| Crystal | Symmetry | Functional | Result | lab value |
|---|---|---|---|---|
| LaHSe | P63/mmc, no. 194 | r2SCAN meta-GGA | hole effective mass in the ab plane 0.55 m_e; m*_h,∥c 3.7 m_e | - |
| Sr2IrAuN | P4/mmm, no. 123 | r2SCAN meta-GGA | nearest-neighbour Ir–N distance 1.88 Å; nearest-neighbour Sr–N distance 2.71 Å; nearest-neighbour Sr–Au distance 3.30 Å | - |
| PbO | Aem2, no. 39 | r2SCAN+rVV10 shifted to the HSE06 gap | static index of refraction (electronic only) 2.56; high-frequency dielectric constant 6.54; index of refraction at 589 nm 2.77; Δn(λ → ∞) 0.158; birefringence (λ = 589 nm) 0.248; V-number 8.3 | PbO (massicot, Pbcm): size of the birefringence 0.2; PbO (phase not stated): refractive index 2.61 |
| CaAu4Bi | F-43m, no. 216 | r2SCAN meta-GGA | Ca 3d partial density of states at the Fermi level per eV per Ca atom 0.20; Au 5d partial density of states at the Fermi level per eV per Au atom 0.074; Bi 6s partial density of states at the Fermi level per eV per Bi atom 0.059; Bi 6p partial density of states at the Fermi level per eV per Bi atom 0.69 | - |
| NiMn5O12 | C2/m, no. 12 | r2SCAN+U+rVV10 | magnetic ordering (Curie) temperature 63 K; mean-field ordering temperature 131 K; Curie-Weiss temperature θ_CW 99 K; magnon energy bandwidth 39 meV | - |
| C20H15AuN2Sn | C2/c | r2SCAN+rVV10 | bandgap pressure coefficient α_P -148 meV/GPa; calculated volumetric deformation potential of the energy gap 2.03 eV; calculated direct band gap deformation potential ∂E_g,dir/∂ln V 1.89 eV; hydrostatic bulk modulus 13.7 GPa | - |
| Fe5Pt | Cmmm, no. 65 | r2SCAN meta-GGA | real part of the relative permittivity at 633 nm -5.5; ε_2 at 633 nm 20 | - |
| Sr3VSi2O8 | P-3m1, no. 164 | r2SCAN+U | m_e* 0.46 m_e | - |